Calculated properties

(100)-oriented orthorhombic SnPd surface, 9.1 Å thick film | GGA-PBEsol | density of states within about 0.2 eV of the Fermi level: 0.417 states/eV per atom
Ta3Ge2Si4 (space group C2), (001) surface, 20.0 Å film | PW91 | work function: 4.4 eV